Relaxed structures from a DFT study of the aqueous equilibrium [TiO(H3PO4)(H2O)4]²⁺ + H3PO4 ⇌ [Ti(H2PO4)(H3PO4)(OH)(H2O)3]²⁺ + H2O; ligand, in any protonation state: phosphate

They can include metastable forms and fragments. Learned potentials proposed many of the starting structures.

A dissolved species (12 H, 12 O, 2 P and 1 Ti atoms, charge +2, singlet), relaxed in B3LYP-D4 in a continuum of water:
27
pbc="F F F"
Ti 0.529 -0.973 0.622
O 1.605 -0.266 -0.744
P 1.71 0.936 -1.713
O 0.65 1.961 -1.452
O 1.659 0.261 -3.127
O 3.163 1.533 -1.631
O -1.101 -0.855 -0.4
P -2.239 0.033 -0.862
O -1.778 1.262 -1.655
O -3.192 -0.697 -1.858
O -3.02 0.421 0.437
O 0.884 -2.681 0.487
O 1.985 -0.803 2.067
O 0.267 1.078 1.225
O -0.776 -1.274 2.251
H 1.694 0.86 -3.895
H 3.331 2.152 -0.896
H -0.79 1.572 -1.571
H -3.728 -1.433 -1.507
H -3.804 0.994 0.332
H 0.898 -3.499 1.013
H 2.304 -1.579 2.559
H 2.03 -0.028 2.653
H -0.483 1.315 1.795
H 0.285 1.725 0.488
H -1.651 -0.847 2.229
H -0.432 -1.169 3.155

A dissolved species (12 H, 12 O, 2 P and 1 Ti atoms, charge +2, singlet), relaxed in B3LYP-D4 in a continuum of water:
27
pbc="F F F"
Ti -0.879 0.882 -0.471
O -1.241 -0.939 0.212
P -0.748 -2.357 0.193
O 0.211 -2.537 1.422
O -0.023 -2.691 -1.139
O -1.85 -3.429 0.426
O 1.003 0.757 0.267
P 1.627 0.843 1.637
O 0.691 1.596 2.625
O 2.952 1.663 1.694
O 2.001 -0.566 2.188
O -1.393 1.748 1.048
O 0.193 -0.224 -2.134
O -0.052 2.567 -1.39
O -2.26 1.043 -1.542
H 0.55 -3.434 1.609
H 0.191 -1.871 -1.675
H -2.475 -3.591 -0.306
H -0.215 1.775 2.22
H 3.74 1.255 1.288
H 1.368 -1.294 1.966
H -2.26 2.17 1.174
H -0.234 -0.135 -3.004
H 1.12 0.046 -2.26
H 0.908 2.707 -1.319
H -0.314 2.791 -2.299
H -2.608 1.223 -2.43

A dissolved species (12 H, 12 O, 2 P and 1 Ti atoms, charge +2, singlet), relaxed in B3LYP-D4 in a continuum of water:
27
pbc="F F F"
Ti -0.95 1.346 0.561
O 0.499 1.419 -0.829
P 1.749 0.883 -1.447
O 2.753 0.57 -0.283
O 1.551 -0.395 -2.32
O 2.322 1.958 -2.415
O -1.834 -0.167 -0.442
P -1.617 -1.569 -0.926
O -0.146 -2.052 -0.716
O -2.604 -2.497 -0.145
O -1.9 -1.624 -2.457
O -1.879 2.622 0.233
O 0.42 2.262 1.848
O -1.96 0.668 2.26
O 0.626 -0.77 1.376
H 3.594 0.134 -0.52
H 1.087 -1.147 -1.881
H 3.131 1.739 -2.916
H 0.249 -1.693 0.16
H -2.54 -3.459 -0.297
H -1.846 -2.489 -2.906
H 1.065 1.7 2.312
H 0.108 2.927 2.486
H -1.544 -0.006 2.826
H -2.384 1.315 2.85
H 1.564 -0.516 1.335
H 0.487 -1.161 2.253

A dissolved species with 12 outer waters (36 H, 24 O, 2 P and 1 Ti atoms, charge +2, singlet), relaxed in B3LYP-D4 in a continuum of water:
63
pbc="F F F"
Ti 0.036 -0.191 -0.909
O 0.236 0.965 -2.391
P -0.39 1.917 -3.437
O -1.589 1.377 -4.142
O 0.725 2.259 -4.477
O -0.786 3.245 -2.675
O -1.777 -0.634 -1.386
P -3.244 -0.525 -1.753
O -3.412 -0.091 -3.227
O -3.983 -1.862 -1.592
O -3.956 0.499 -0.801
O 0.821 -1.637 -1.486
O 1.764 0.389 -0.029
O -0.676 1.544 0.195
O -0.476 -1.091 0.926
H 1.571 2.692 -4.089
H -0.056 3.639 -2.091
H -2.657 0.52 -3.604
H -3.77 -2.423 -0.705
H -3.581 1.44 -0.833
H 1.283 -2.444 -1.054
H 2.332 -0.3 0.445
H 1.858 1.274 0.415
H -0.762 1.447 1.155
H -1.479 2.037 -0.11
H -1.392 -0.882 1.258
H 0.13 -1.048 1.724
O -2.816 2.837 -0.822
H -3.224 3.619 -0.419
H -2.311 3.143 -1.607
O -2.995 -0.658 1.756
H -3.462 -0.051 1.152
H -3.18 -0.343 2.654
O 5.648 -1.299 1.941
H 5.837 -1.436 2.883
H 6.011 -0.42 1.746
O 1.2 4.211 -1.277
H 1.158 5.158 -1.071
H 1.454 3.757 -0.435
O -0.119 -3.419 4.241
H -1.043 -3.536 3.968
H 0.314 -4.255 4.006
O -0.778 -3.86 0.757
H -0.633 -2.888 0.817
H -0.742 -4.167 1.677
O 1.013 -1.235 3.099
H 0.994 -0.504 3.736
H 0.62 -2.022 3.56
O -3.494 -3.084 0.517
H -2.598 -3.494 0.506
H -3.398 -2.319 1.131
O 2.755 3.428 -3.416
H 2.332 3.755 -2.586
H 3.446 2.809 -3.13
O 1.934 -3.567 -0.229
H 1.13 -3.889 0.228
H 2.389 -2.968 0.413
O 2.019 2.856 0.981
H 1.467 3.026 1.762
H 2.92 3.099 1.248
O 2.999 -1.515 1.265
H 2.442 -1.462 2.076
H 3.942 -1.425 1.547

A dissolved species with 12 outer waters (36 H, 24 O, 2 P and 1 Ti atoms, charge +2, singlet), relaxed in B3LYP-D4 in a continuum of water:
63
pbc="F F F"
Ti 0.703 -0.92 -0.151
O 1.685 -0.29 -1.619
P 1.585 0.801 -2.739
O 0.319 1.605 -2.563
O 1.657 0.091 -4.126
O 2.877 1.649 -2.683
O -0.827 -1.301 -1.253
P -2.154 -0.722 -1.739
O -1.925 0.405 -2.789
O -2.983 -1.79 -2.473
O -2.883 -0.177 -0.489
O 1.275 -2.617 0.071
O 2.094 -0.421 1.236
O 0.134 1.078 0.092
O -0.683 -1.145 1.414
H 0.769 -0.212 -4.536
H 3.335 1.813 -1.74
H -1.044 0.936 -2.691
H -2.977 -2.776 -2.055
H -3.651 0.539 -0.592
H 1.615 -2.988 0.91
H 2.269 -1.092 1.96
H 2.256 0.524 1.557
H -0.551 1.406 0.743
H 0.044 1.564 -0.759
H -1.539 -0.702 1.284
H -0.419 -1.038 2.372
O 4.069 1.99 -0.521
H 3.491 2.151 0.26
H 4.442 1.087 -0.356
O 0.588 3.545 2.684
H -0.229 3.026 2.491
H 0.571 3.705 3.64
O -3.55 3.586 0.769
H -4.128 4.026 1.414
H -3.196 4.303 0.218
O -2.902 -4.084 -1.542
H -3.35 -4.132 -0.683
H -1.939 -4.286 -1.362
O -0.579 -0.683 -5.15
H -1.268 -0.329 -4.557
H -0.75 -0.278 -6.015
O -4.651 1.567 -0.696
H -5.493 1.294 -0.297
H -4.335 2.34 -0.163
O -0.295 -4.586 -1.22
H 0.238 -3.904 -0.756
H -0.081 -5.42 -0.774
O 2.656 2.029 1.893
H 1.899 2.602 2.202
H 3.334 2.092 2.583
O -1.561 2.038 1.867
H -1.97 1.39 2.461
H -2.299 2.583 1.501
O 2.18 -2.447 2.879
H 2.933 -2.668 3.449
H 1.468 -2.128 3.474
O 4.697 -0.628 -0.088
H 3.836 -0.75 0.358
H 5.361 -0.833 0.588
O 0.066 -1.009 3.955
H -0.609 -1.272 4.602
H 0.379 -0.138 4.249
